First-principles data

Y2Au2Pb, (100) film, about 8 Å thick, with Cd for the outermost Au
functional: PBEsol
density of electronic states g(E) within roughly 0.2 eV on either side of the Fermi level: 0.635 states/eV per atom

Zr2AuB2 (110) surface (space group Cmmm), 12.2 Å thick film
functional: PBEsol
density of electronic states g(E) within roughly 0.2 eV on either side of the Fermi level: 0.479 states/eV per atom

TaCo5 (100) surface (space group Cmmm), 3.6 Å thick film
functional: HSE06
density of electronic states g(E) within roughly 0.2 eV on either side of the Fermi level: 0.377 states/eV per atom
max. atomic spin moment m_s: 2.269 μ_B

Pd6AuIn8 (10-11) surface (space group R-3), 12.5 Å thick film
functional: rev-vdW-DF2
density of electronic states g(E) within roughly 0.2 eV on either side of the Fermi level: 0.477 states/eV per atom